We ran RPBE on Br diffusion in bulk fcc Rh (remark: the same calculation in r2SCAN missed its lab check) and found that its relative energy of substitutional Br, referenced to the most stable Br state there is 0.00 eV and its relative energy of the substitutional Br–vacancy pair on Rh sites, referenced to the most stable Br state there is 0.72 eV.